DFT results

| Formula | Symmetry | Case | Method | Remark | Result |
|---|---|---|---|---|---|
| ZrSe2 | P63/mmc | - | DFT-LDA | - | density of states within about 0.2 eV of the Fermi level 0.336 states/eV per atom |
| BaSbAs | No. 11 | - | DFT-LDA | - | volume 30.7 Å³/atom |
| TeSe2 | C2 | -2% uniaxial strain along [010] | rVV10 | doubtful: it relaxed to a cell whose proportions differ from the given one's by over 8% | energy relative to the unstrained cell 0.949 meV/atom; uniaxial stress, positive in tension -0.512 GPa |
| LuCuSi | No. 186 | - | DFT (PBEsol) | - | bulk modulus 111 GPa |
| ScAlPAs | P3m1 | - | MACE-MPA-0 (machine-learned potential) | - | formation energy -0.66 eV/atom |
| RbMg₄SbBi₂ | No. 123 | - | DFT (PBEsol) | - | volume 31.3 Å³/atom |
| Au2LiZn4 | R-3m | - | PET-MAD-S 1.6 (machine-learned potential) | without LO-TO splitting | highest zone-center phonon 406 cm-1 |
| Ba₂PtZn | No. 38 | - | r²SCAN+SOC | - | density of states within about 0.2 eV of the Fermi level 0.717 states/eV per atom; mean Fermi velocity 3.496 10⁵ m/s |
| MoCo₈ | No. 139 | - | DFT (PBEsol) | - | volume 10.7 Å³/atom |
| CeAu₂Mg | No. 225 | - | PBEsol+SOC | - | largest spin moment on one atom 0.421 μB; largest orbital moment on one atom, in size 0.423 μB |
| ordered RuAl₂.₂₅In₀.₇₅ | No. 10 | - | PBEsol+DMFT | - | calculated band gap 0.00 eV |
| RuNi₂Cu | No. 187 | - | OFR2 | - | density of states within about 0.2 eV of the Fermi level 1.077 states/eV per atom; mean Fermi velocity 3.203 10⁵ m/s |
| Nb₂IrRh | No. 123 | - | WC | - | volume 15.5 Å³/atom |
| Fe₈CoNi₃ | No. 12 | - | DFT (PBEsol) | - | mean distance from Co to its 8 nearest neighbours 2.433 Å; mean distance from Ni to its 8 nearest neighbours 2.440 Å |
| CuAl7 | P4/mmm | on the lattice of AgAl7 | DFT (PBEsol) | - | resistivity at 300 K 5.8 μΩ cm |
| In₄AsN₃ | No. 221 | - | DFT-LDA | - | density of states within about 0.4 eV of the Fermi level 0.338 states/eV per atom |
| ScCuMnGe2 | I-4m2 | on the lattice of YCuMnGe2 | DFT (PBEsol) | - | magnetic moment 0.62 μB/atom |
| HgBe2ZnS2Se2 | Cmm2 | - | HISS | - | volume 19.5 Å³/atom |
| LaHBrI | P63mc | - | vdW-DF3-opt1 | - | hole mass (harmonic mean over directions) 1.317 m_e; shear modulus (Hill average) 15.63 GPa; Young's modulus (Hill average) 38.78 GPa; elastic constant C11 77.94 GPa; elastic constant C12 18.98 GPa |
| Fe₅Ni | No. 123 | - | HSE06 hybrid DFT | not the ground state | magnetic moment 2.63 μB/atom |
| ScInAl2N4 | P-4m2 | - | vdW-DF-cx | - | hole mass (harmonic mean over directions) 1.005 m_e |
| ordered Ge₀.₆₂₅Si₀.₃₇₅ | No. 8 | +1% biaxial strain parallel to (010) | HSE06 hybrid DFT | - | calculated smallest direct gap 1.246 eV; energy relative to the unstrained cell 2.582 meV/atom; mean in-plane stress, positive in tension 1.874 GPa |
| A15 Cr₃Ge | - | -3% biaxial strain parallel to (001) | PET-OMAD-S (machine-learned potential) | - | volume 11.1 Å³/atom |
| Mg₂HgZnTe₃S | No. 8 | - | r2SCAN meta-GGA | - | hole mass (harmonic mean over directions) 0.391 m_e; highest zone-centre vibration of the computed cell 329.3 cm⁻¹; energy of mixing from Mg2HgZnS4 and Mg2HgZnTe4 in the I-42m structure 19.21 meV/atom |